eldfellite-type NaV(SO<sub>4</sub>)<sub>2</sub> / r2SCAN+U / rms displacement along one axis at 298 K (Na): 0.166 Å / rms displacement along one axis at 298 K (V): 0.094 Å / rms displacement along one axis at 298 K (S): 0.095 Å / rms displacement along one axis at 298 K (O): 0.123 Å
ThCuPO (P4/nmm, tetragonal), electrons as charge carriers / r2SCAN+SOC (remark: The undoped crystal's own electrons and holes change the coefficient by 10 μV/K or more up to 10²⁰ per cm³ at 300 K, up to 10²⁰ at 600 K and up to 10²⁰ at 900 K, and the second set's often at heavier doping and lower temperature too. Those values, of which some even have their sign reversed, hang on the overlap, and on giving electrons and holes the same relaxation time. r2SCAN can close a real gap) / Seebeck coefficient at 300 K (doping 1e+18 per cm³): -2 μV/K / Seebeck coefficient at 300 K (doping 1e+19 per cm³): -7 μV/K / Seebeck coefficient at 300 K (doping 1e+20 per cm³): -48 μV/K / Seebeck coefficient at 300 K (doping 1e+21 per cm³): -21 μV/K
lanthanum manganese oxide (LaMnO<sub>4</sub>) (P2<sub>1</sub>/c, monoclinic), 600 K / r2SCAN+U / cubic forces at classical thermal displacements percent of harmonic: 23 / four phonon percent of heat carrying phonons scattering: 19 / tunnelling percent of conductivity: 40
LaCuSe2 (P21/c) / HSE06+SOC / undoped conductivity over relaxation time (best conducting, 900 K): 0.00018 ×10¹⁸ per Ω m s / undoped conductivity over relaxation time (second, 900 K): 0.00013 ×10¹⁸ per Ω m s / undoped conductivity over relaxation time (third, 900 K): 6.9e-05 ×10¹⁸ per Ω m s